[DFT-r2SCAN] Cs5RbAu2Ge8 (space group Pm) (remark: doubtful: it includes the strain energy of another functional's geometry): ΔE_mix vs. Pmmn Rb3AuGe4 and Pmmn Cs3AuGe4 = 0.634 meV atom⁻¹